Computed values

DFT-HSE06 run on Si dangling bond (backed by three O) with added OH near the interface of SiO2 on Si(001) (model 2), within non-crystalline SiO2, 2.6 Å from interface no. 1 (remark: one site in one model; shallow levels aren't counted; a lower structure may be missing; its depth differs with its charge) finished: most stable charge state over the full Si bandgap = 0.00 e